According to r2SCAN, the (101) surface of AgCuZnGeSe4 (space group I-4) has a surface formation energy of 0.39 J/m2. According to r2SCAN, the (100) surface of Zr3O3N2 (space group C2/c) has a surface formation energy of 1.12 J/m2. According to r2SCAN+rVV10, the Sr₇Mg₂Sb₂Te₆ (101̄2) surface (space group P3̄m1, trigonal) has a surface formation energy of 0.61 J/m2. At the r2SCAN level, the YMgCu₄ (110) surface (space group F4̄3m, cubic) shows a surface formation energy of 1.55 J/m2. At the r2SCAN level, the (001) surface of Lu2Hf3 (space group P2/m) shows a surface formation energy of 1.11 J/m2. At the r2SCAN level, a (112̄0)-oriented surface of karelianite (vanadium sesquioxide) shows a surface formation energy of 1.50 J/m2. At the r2SCAN level, the cubic perovskite barium stannate (210) surface shows a surface formation energy of 1.41 J/m2. At the r2SCAN level, the KAgY₂F₈ (012) surface (space group P2₁/m, monoclinic) shows a surface formation energy of 0.63 J/m2. According to r2SCAN, the MgHf₂N₃ (101̄2) surface (space group P3̄m1, trigonal) has a surface formation energy of 1.49 J/m2. At the r2SCAN+rVV10 level, the (101) surface of Ba3AuO4 (space group Pmma) (remark: may be polar) shows a surface formation energy of 0.90 J/m2. According to r2SCAN, the HoPdGa₂ (010) surface (space group Cmcm, orthorhombic) (another cut of the same face) has a surface formation energy of 1.27 J/m2. At the r2SCAN level, the cadmium metagermanate ilmenite (112̄3) surface (space group R3̄, rhombohedral) shows a surface formation energy of 0.97 J/m2.